Task: estimate the PBEsol result for HgIn₄Sb₄S (space group R3m) (uniaxially strained by +1% along [11̄00]).
Answer: lowest zone-centre optic mode frequency (negative when imaginary) 15.91 cm-1

Q: What does PBEsol give for MgCd₂Zn₂Se₅ (space group Imm2) (in the unit cell of MgCd₂Zn₂S₅)?
A: The lowest zone-centre optic mode frequency (negative when imaginary) is -31.99 cm-1, the orientationally averaged electronic relative permittivity ε_r,∞ is 6.779 and the n_∞ (orientational average) is 2.604.

Task: estimate the PET-MAD-S 1.6 (machine-learned potential) result for CaSnZnSb₂ (space group Cmc2₁) (remark: doubtful: it relaxed to a cell whose proportions differ from the given one's by over 8%).
Answer: lowest zone-centre optic mode frequency (negative when imaginary) 43.27 cm-1

Task: estimate the BLYP result for CaHgF₄ (space group P4/mmm).
Answer: lowest zone-centre optic mode frequency (negative when imaginary) 119.2 cm-1

Task: estimate the PET-OMAD-S (machine-learned potential) result for LiHfRhSn (space group F4̄3m).
Answer: lowest zone-centre optic mode frequency (negative when imaginary) 147.2 cm-1, mean κ_lat (T = 300 K) 11.00 W/m·K and direction-averaged lattice contribution to the thermal conductivity at 300 K with every element isotopically pure 11.38 W/m·K

Q: What does r2SCAN+D3(BJ) give for InAlSe3 (space group C2/m) (at 1.5 GPa)?
A: The lowest zone-centre optic mode frequency (negative when imaginary) is 41.85 cm-1.

Q: What does r²SCAN give for Ni₄N (tetranickel nitride) (space group Pm3̄m) ((001) plane strained biaxially by +2.4%) (remark: doubtful)?
A: The lowest zone-centre optic mode frequency (negative when imaginary) is 137.7 cm-1.

Q: What does PBEsol give for MgZnSe₂ (space group R3m)?
A: The lowest zone-centre optic mode frequency (negative when imaginary) is 49.54 cm-1, the orientationally averaged electronic relative permittivity ε_r,∞ is 6.013, the mean κ_lat (T = 300 K) is 11.30 W/m·K, the κ_ph(300 K) perpendicular to the c axis is 11.79 W/m·K, the c-axis κ_lat at 300 K is 10.33 W/m·K and the direction-averaged lattice contribution to the thermal conductivity at 300 K with every element isotopically pure is 11.85 W/m·K.

Task: estimate the r²SCAN result for BaPbC₄N₄S₄ (space group C2).
Answer: lowest zone-centre optic mode frequency (negative when imaginary) 26.00 cm-1

Task: estimate the HSE06 result for MgCd₄O₅ (space group I4/m) ((100) plane strained biaxially by +2%).
Answer: lowest zone-centre optic mode frequency (negative when imaginary) -102.4 cm-1

Task: estimate the HISS result for fluorite-type lutetium dihydride (space group Fm3̄m).
Answer: lowest zone-centre optic mode frequency (negative when imaginary) 995.9 cm-1

Q: What does PBEsol give for 2H beta-CuCNS ((101̄0) plane strained biaxially by -1%)?
A: The lowest zone-centre optic mode frequency (negative when imaginary) is 22.56 cm-1, the orientationally averaged electronic relative permittivity ε_r,∞ is 5.061 and the n_∞ (orientational average) is 2.250.

Q: What does PBEsol give for CaGe (space group Cmcm) ((001) plane strained biaxially by -3%)?
A: The lowest zone-centre optic mode frequency (negative when imaginary) is 104.7 cm-1.

Task: estimate the PET-MAD-S 1.6+D3(BJ) (machine-learned potential) result for AgCuHgGeSe₄ (space group I4̄) ((100) plane strained biaxially by +1%).
Answer: lowest zone-centre optic mode frequency (negative when imaginary) 18.97 cm-1

Task: estimate the PET-OMat-S (machine-learned potential) result for Ni₃N (nickel nitride) (space group P6̄m2) (in the unit cell of Mn₃N).
Answer: lowest zone-centre optic mode frequency (negative when imaginary) 121.1 cm-1

Q: What does SevenNet-l3i5 (machine-learned potential) give for Pt₃Cd (space group P4/mmm)?
A: The lowest zone-centre optic mode frequency (negative when imaginary) is 67.41 cm-1.